Calculated properties

Ag3SiS4 (Pmn21); r2SCAN; field gradient Vzz (Si): -0.49 ×10²¹ V/m²; field gradient's asymmetry (Si): 0.50
SrPdPtIn5 (Imm2); r2SCAN; field gradient Vzz (Sr): 6.11 ×10²¹ V/m²; field gradient's asymmetry (Sr): 0.22; quadrupole coupling size (Sr): 45.1 MHz; highest NQR line (Sr): 7.48 MHz; field gradient Vzz (Pd): 1.63 ×10²¹ V/m²; field gradient's asymmetry (Pd): 0.49
ordered Ba$_{0.5}$Ca$_{0.5}$Au$_2$ (No. 191); r2SCAN; field gradient Vzz (Ba): -3.52 ×10²¹ V/m²; field gradient's asymmetry (Ba): 0.00; quadrupole coupling size (Ba): 20.1 MHz; highest NQR line (Ba): 10.1 MHz; field gradient Vzz (Ca): 1.24 ×10²¹ V/m²; field gradient's asymmetry (Ca): 0.00
Sr$_2$PdGa$_3$Sn$_4$ (No. 115); r2SCAN; field gradient Vzz (Sr): -1.71 ×10²¹ V/m²; field gradient's asymmetry (Sr): 0.66; quadrupole coupling size (Sr): 12.6 MHz; highest NQR line (Sr): 2.03 MHz; field gradient Vzz (Pd): -3.16 ×10²¹ V/m²; field gradient's asymmetry (Pd): 0.00
Mn$_{22}$GeC$_6$ (No. 2); r2SCAN; field gradient Vzz (Ge): 1.38 ×10²¹ V/m²; field gradient's asymmetry (Ge): 0.66; quadrupole coupling size (Ge): 6.54 MHz; highest NQR line (Ge): 1.05 MHz
Fe$_5$P$_6$TeO$_{24}$ (No. 1); r²SCAN+U; field gradient Vzz (Te): -4.72 ×10²¹ V/m²; field gradient's asymmetry (Te): 0.24
BaZn$_2$GaAl (No. 107); r2SCAN; field gradient Vzz (Al): 0.59 ×10²¹ V/m²; field gradient's asymmetry (Al): 0.00; quadrupole coupling size (Al): 2.10 MHz; highest NQR line (Al): 0.629 MHz
CrCo$_6$Al$_5$ (No. 65); r2SCAN; field gradient Vzz (Cr): -0.44 ×10²¹ V/m²; field gradient's asymmetry (Cr): 0.76; quadrupole coupling size (Cr): 1.60 MHz; highest NQR line (Cr): 0.876 MHz
Y3Rh7Zn2 (R-3m); r2SCAN; field gradient Vzz (Zn): -7.57 ×10²¹ V/m²; field gradient's asymmetry (Zn): 0.00; quadrupole coupling size (Zn): 22.3 MHz; highest NQR line (Zn): 6.70 MHz
syngenite (K$_2$Ca(SO$_4$)$_2$·H$_2$O); r2SCAN; field gradient Vzz (K): -0.93 ×10²¹ V/m²; field gradient's asymmetry (K): 0.26; quadrupole coupling size (K): 1.35 MHz; highest NQR line (K): 0.684 MHz; field gradient Vzz (Ca): 1.50 ×10²¹ V/m²; field gradient's asymmetry (Ca): 0.77
Fr$_2$RbZrOF$_5$ (No. 107); r2SCAN; field gradient Vzz (Fr): 9.24 ×10²¹ V/m²; field gradient's asymmetry (Fr): 0.91; field gradient Vzz (Rb): -2.38 ×10²¹ V/m²; field gradient's asymmetry (Rb): 0.00; quadrupole coupling size (Rb): 7.69 MHz; highest NQR line (Rb): 3.85 MHz
ScNi9In2 (R-3m); r2SCAN; field gradient Vzz (Sc): 3.51 ×10²¹ V/m²; field gradient's asymmetry (Sc): 0.00; quadrupole coupling size (Sc): 18.7 MHz; highest NQR line (Sc): 4.00 MHz; field gradient Vzz (In): 2.52 ×10²¹ V/m²; field gradient's asymmetry (In): 0.00
Cs$_2$HgSnI$_4$ (No. 12); r²SCAN+rVV10; field gradient Vzz (Cs): 2.62 ×10²¹ V/m²; field gradient's asymmetry (Cs): 0.63; quadrupole coupling size (Cs): 0.217 MHz; highest NQR line (Cs): 0.045 MHz; field gradient Vzz (Sn): -4.74 ×10²¹ V/m²; field gradient's asymmetry (Sn): 0.54
Rb$_2$K$_3$NaCl$_6$ (No. 12); r²SCAN+rVV10; field gradient Vzz (Rb): 1.08 ×10²¹ V/m²; field gradient's asymmetry (Rb): 0.04; quadrupole coupling size (Rb): 3.50 MHz; highest NQR line (Rb): 1.75 MHz; field gradient Vzz (Na): -0.21 ×10²¹ V/m²; field gradient's asymmetry (Na): 0.49
BaLaAgSe$_2$S (No. 63); r²SCAN+rVV10; field gradient Vzz (La): 3.26 ×10²¹ V/m²; field gradient's asymmetry (La): 0.43; quadrupole coupling size (La): 16.2 MHz; highest NQR line (La): 3.41 MHz; field gradient Vzz (Se): 12.2 ×10²¹ V/m²; field gradient's asymmetry (Se): 0.09
MnZn$_6$Ga$_2$ (No. 12); r2SCAN; field gradient Vzz (Mn): 0.60 ×10²¹ V/m²; field gradient's asymmetry (Mn): 0.72; quadrupole coupling size (Mn): 4.80 MHz; highest NQR line (Mn): 1.33 MHz; field gradient Vzz (Ga): 3.97 ×10²¹ V/m²; field gradient's asymmetry (Ga): 0.15